crystal  symmetry  case  theory  remark  result
Ir2Ni5Ga  Fmmm  (110) surface, 8.3 Å film  DFT (PBEsol)  -  density of states within about 0.2 eV of the Fermi level 1.590 states/eV per atom
YScO2  R-3m  neutral O interstitial, 28-atom cell, from the pure elements  MS-B86bl  doubtful: it includes the strain energy of another functional's geometry  defect formation energy -5.39 eV
BaSrRhGe  R3m, no. 160  Mg_Sr, sublattice concentration 1/7  rev-vdW-DF2  doubtful: it includes the strain energy of another functional's geometry  substitution energy 0.92 eV
HoAu₂ (001)  I4/mmm, no. 139  4.5 Å thick layer  HISS  -  spin polarisation near the Fermi level 14.10 %; largest spin moment on one atom 4.072 μB
Ti₆Pt₇Al₁₆  Fm3̄m, no. 225  Hf_Ti, sublattice concentration 1/6  r2SCAN+SOC  -  density of states within about 0.4 eV of the Fermi level 0.274 states/eV per atom
LaIrIn₂ (010)  Cmcm, no. 63  5.1 Å thick layer  HSE06 hybrid DFT  -  calculated band gap 0.00 eV
LaPdBi₂ (101)  P4/nmm, no. 129  8.4 Å thick layer  r2SCAN meta-GGA  -  mean distance to the nearest neighbour 2.897 Å; distance between the film's outermost nuclei 8.077 Å; shortest distance between two atoms 2.714 Å
FeCo6Ni2  C2/m  -  EAM (force field)  -  elastic Debye temperature 400.8 K